Simulation summary

a free-standing (001) film of 6 cation layers cut from monoclinic (P21/c) Hf0.5Zr0.5O2, Hf and Zr in alternate planes, at -1.5% biaxial strain, bare | r2SCAN+rVV10 (remark: not checked against measurements) | surface energy γ (mean of both faces, relative to the equally strained crystal): 1.85 J m-2 | relative energy (unstrained monoclinic P21/c bulk taken as zero): 520.3 meV per cation | parent-crystal energy at the film's strain, referenced to the bulk monoclinic P21/c phase at zero strain: 22.1 meV per cation | abs. face-to-face vacuum-level offset: 0.12 eV
free-standing HfO2 slab (parent phase: monoclinic P21/c, orientation: (-111), cation layers: 8), surface loading of 4 H2O for every 44 Å² of each face | one-shot HSE06 on r2SCAN+rVV10 orbitals and geometries (remark: the same calculation in r2SCAN+rVV10 missed its lab check) | surface energy γ (mean of both faces, relative to the crystal and free H2O at 0 K): -0.31 J m-2 | mean H2O uptake energy per molecule, relative to the adsorbate-free film (negative if downhill): -0.975 eV